Computed values

| Crystal | Symmetry | System | Theory | Surface energy [J/m2] |
|---|---|---|---|---|
| Ti₅O | C2/c, monoclinic | (201̄) facet | DFT-r2SCAN | 2.33 |
| molybdenum digermanide (MoGe₂) | P6₂22, hexagonal | (101̄0) facet | DFT-r2SCAN | 1.45 |
| Ga₂Co₁₅Y₂ | R3̄m, rhombohedral | (101̄0) facet | DFT-r2SCAN | 2.02 |
| Sn₆CuNd₂ | Cmmm, orthorhombic | (010) facet | DFT-r2SCAN | 0.83 |